the gas-phase reaction Ni(CO)3(PMe3) → Ni(CO)3 + PMe3 | PBE0-D3(BJ) | reactant Ni-P distance to the leaving group 2.198 Å | summed Wiberg-Mayer bond order to the departing ligand 0.30 | reciprocal of the compliance constant of the bond that breaks 136 N/m | Bader charge of the leaving ligand in the reactant 0.24 e | ΔE_elec for dissociation into unrelaxed fragments 182 kJ mol⁻¹
gas-phase reaction Ni(PF3)2 → Ni(PF3) + PF3 | PBE0-D3(BJ) | reactant Ni-P distance to the leaving group 2.036 Å | summed Wiberg-Mayer bond order to the departing ligand 0.75 | reciprocal of the compliance constant of the bond that breaks 209 N/m | Bader charge of the leaving ligand in the reactant -0.03 e | ΔE_elec for dissociation into unrelaxed fragments 180 kJ mol⁻¹